DFT results

Calculations on Sr3Al2Si3O12 (Ia-3d) with HSE06 yield a computed minimum direct energy gap of 6.41 eV.

With HSE06, we obtain for orthorhombic ClHOZn (Pbca, orthorhombic) a computed minimum direct energy gap of 5.34 eV.